Calculated properties

According to r2SCAN, Al4PAs2Sb in #25 has a hole mass (harmonic mean over directions) of 0.350 m_e.
According to PBEsol, MoHfN2 in #58 (ε_[010] = +0.5%, uniaxial) has a volume of 11 Å³/atom.
At the MACE-MPA-0 (machine-learned potential) level, NiPt7 in #10 ((001)-plane biaxial strain: +2%, cell clamped out of plane) shows an energy relative to the unstrained cell of 19.08 meV/atom and a mean in-plane stress, positive in tension of 9.451 GPa.
At the LDA level, SiGeN2O in #4 (biaxially strained by +2% in the (100) plane) shows a mean electron mass of 0.42 m_e.
According to PBEsol, a two-dimensional structure of HfSrSe6 (remark: doubtful) has a work function of 4.7 eV.
At the GFN1-xTB (tight binding) level, WSSe in #8 shows a volume of 18 Å³/atom.
According to PBEsol, Ba3C in #193 has an energy of formation of 0.3 eV/atom.
According to HSE06@PBE, CaBr2 in #136 (in the unit cell of CaCl2) has a theoretical band gap of 5.8 eV.